First-principles data

TlNaF2 (thallium sodium fluoride) (space group R-3m) was studied in PET-MAD-S 1.6 (machine-learned potential), where its heat of formation equals -2.37 eV atom⁻¹. Sc2AlInN4 (scandium aluminum indium nitride) (space group Cm) was studied in PET-OMat-S (machine-learned potential), where its heat of formation equals -1.13 eV atom⁻¹.